Calculated properties

At the r²SCAN+rVV10 level, a C atom (in C6H19HfN4; bonded to 3 H and N; one of 2 alike) of the adsorbed product of the step O-Hf(NEtMe)3* + N2H4 → O-Hf(NEtMe)2(NHNH2)* + HNEtMe (earlier: Hf(NEtMe)4 binds at O-H and loses NEtMe as HNEtMe) on SiO2(101) (α-cristobalite, single SiOH: 4.9 nm⁻²) (adsorption density 0.61 nm⁻²) (remark: the product may have lower forms) shows a shortest C–H bond of 1.09 angstrom, a longest C-H bond distance of 1.10 angstrom, a bond length d(C-N) of 1.45 angstrom and a perpendicular height above the outermost heavy atom of the adsorbate-free substrate of 4.0 angstrom. At the r²SCAN+rVV10 level, a C atom (bonded to 3 H and Si; one of 3 alike) of intact adsorbed SiMe3F on adsorbate-free Ru(0001) (adsorption density 0.99 nm⁻²) (remark: at best metastable, as a reacted form is lower) shows a shortest C–H bond of 1.09 angstrom, a longest C-H bond distance of 1.10 angstrom, a bond length d(C-Si) of 1.85 angstrom and a perpendicular height above the outermost heavy atom of the adsorbate-free substrate of 3.6 angstrom. According to r²SCAN+rVV10, a C atom (bonded to 3 H and N; one of 8 alike) of intact adsorbed Ti(NMe2)4 on adsorbate-free Mo(110) (adsorption density 0.89 nm⁻²) has a shortest C–H bond of 1.09 angstrom, a longest C-H bond distance of 1.10 angstrom, a bond length d(C-N) of 1.45 angstrom and a perpendicular height above the outermost heavy atom of the adsorbate-free substrate of 5.2 angstrom.